Calculated properties

HISS run on self-trapped holes (a peroxide at charge +2) in amorphous Ga2O3, on atoms within a few Å of an O site at the top of the valence band, originally bonded to Ga at 1.87 Å, Ga at 1.98 Å, Ga at 2.07 Å (remark: a learned potential made the glass; not checked against measurements, and a related check on crystals missed; a single hole may be bound too weakly; one site in one model) finished: charge-state transition level (2+/+) under the CBM = 2.41 eV, charge-state transition level (+/0) under the CBM = 2.86 eV, charge-state transition level (2+/+) referenced to the VBM = 2.08 eV, charge-state transition level (+/0) referenced to the VBM = 1.63 eV